Calculated properties

GGA-PBEsol predicts that the Y_{Ta} defect in L12 TaRh₃ (1 in 8) has a density of states within about 0.4 eV of the Fermi level of 0.660 states/eV per atom.
GGA-PBEsol predicts that Ti₂TaCo in #123 has a density of states within about 0.4 eV of the Fermi level of 0.982 states/eV per atom.